Task: estimate the r2SCAN+rVV10 result for a surface O atom (bonded to 3 Ga, and to Al of the adsorbate; 0.1 Å above the adsorbate-free surface's top heavy atom) beside reacted AlMe2(OiPr) (split into C4H10AlO (on Ga and O) and CH3 (on Ga)) on bare β-Ga2O3 (010) surface (coverage = 0.73/nm2) (remark: the surface is metastable, as it has a lower form; other products may be lower).
Answer: min. O-Ga bond distance 1.84 Å, longest O–Ga bond length 2.25 Å and oxygen–aluminum bond distance to the adsorbate 2.09 Å